First-principles data

1. TiHfPb₂O₆ (space group P4mm), neutral vacancy on the O sublattice (next to 2 Hf), 30-atom cell: HSE03 theoretical max. energy gap near EF 1.489 eV, theoretical gap between the highest occupied and lowest unoccupied levels 1.401 eV
2. hexagonal Gd₂O₃, (0001) slab, 11.7 Å film: PBE (remark: doubtful: it includes the strain energy of another functional's geometry) specific surface energy 0.6 J/m^2
3. zinc blende CdSe (space group F4̄3m): HSE06 theoretical electronic band gap 1.6 eV; vs expt.: band gap 1.67 eV (zincblende)
4. Hf4ZnSn (space group C2/m), (010) surface, 7.3 Å film: LDA E_vac − EF 3.5 eV
5. Ni₂MnGe₂ (space group Cmcm), (001) slab, 4.8 Å film: PET-MAD-S 1.6 (machine-learned potential) (remark: doubtful) specific surface energy 0.9 J/m^2
6. Al₂ScYN₄ (space group P2/m): LDA theoretical max. energy gap near EF 0.474 eV, theoretical gap between the highest occupied and lowest unoccupied levels 0.474 eV
7. zircon-type ScAsO4 (space group I41/amd), (110) surface, 7.2 Å film: PBE VBM depth below vacuum 7.8 eV
8. Cd₃Se₂Te (space group Cmc2₁), (110) slab, 8.7 Å film: HSE06@PBE theoretical minimum direct energy gap 2.203 eV
9. orthorhombic RuB₂, (100) slab, 4.3 Å film: r2SCAN specific surface energy 2.9 J/m^2
10. brizziite (NaSbO₃), (112̄0) slab, 5.3 Å film: LDA EA 4.8 eV
11. CsCl-type TiCo, (110) slab, 6.3 Å film: PBE average nearest-neighbor distance ⟨dNN⟩ 2.494 Å, distance between the top and bottom atomic planes of the slab 4.324 Å, minimum nearest-neighbour distance 2.405 Å
12. Hg₂Na (space group P6/mmm), (101̄0) slab, 4.5 Å film: PBE average nearest-neighbor distance ⟨dNN⟩ 3.170 Å, distance between the top and bottom atomic planes of the slab 3.096 Å, minimum nearest-neighbour distance 3.096 Å
13. TiTa₂C₃ (space group I4/mmm), neutral vacancy on the Ta sublattice, 30-atom cell, from the pure elements: r2SCAN (remark: doubtful: it includes the strain energy of another functional's geometry) E_form 5.0 eV
14. Ni₅PtMn₂ (space group P4/mmm), substitutional Cu on the Ni site (next to 4 Mn and 8 Ni), 20% Cu: r2SCAN near-Fermi-level density of states (DOS, window half-width ≈ 0.4 eV) 0.596 states/eV per atom, spin polarisation near the Fermi level -29.16 %, cell spin magnetic moment 10.24 μ_B, maximum atom-resolved spin moment 3.766 μ_B
15. V₂W₂ScHf (space group Imm2): PBEsol ΔHf 0.0 eV atom⁻¹
16. GeSi2C2Sn (space group P3m1), (11-20) surface, 7.0 Å film: PBE VBM depth below vacuum 4.3 eV
17. ZrGe, (10-10) film, about 10 Å thick, with Si for the outermost Ge: PBE (remark: doubtful) near-Fermi-level density of states (DOS, window half-width ≈ 0.2 eV) 0.308 states/eV per atom
18. CSi₃ (space group R3m), (112̄0) slab, 3.4 Å film: PBE specific surface energy 0.7 J/m^2
19. CuCaP (space group P6₃/mmc), neutral vacancy on the Ca sublattice, 24-atom cell, from the pure elements: PBEsol E_form 3.6 eV
20. Nb₂Ta₂C₃ (space group R3m): PET-OMAD-S (machine-learned potential) lowest optical phonon frequency at Γ (imaginary shown as negative) 67.49 cm⁻¹
21. NiLa₂S₄ (space group I4/mmm), (100) slab, 7.0 Å film: PBE theoretical electronic band gap 0.0 eV
22. NbHfN₂ (space group P4/mmm): PBEsol highest zone-center phonon frequency of the computed cell 527.2 cm⁻¹
23. wurtzite SiC, substitutional Ge on the C site, 1 in 18: PBEsol lattice parameter a 3.121 Å, length of lattice vector c 5.131 Å, mean dopant–neighbour distance over the 4 closest atoms 2.185 Å, lattice volume change on a per-atom basis 4.476 %
24. Mo₂W₂Se₇Te (space group Pm), neutral Te-on-Se antisite (site 6 of 7), 24-atom cell, from the pure elements: PBE+D3(BJ) E_form 0.8 eV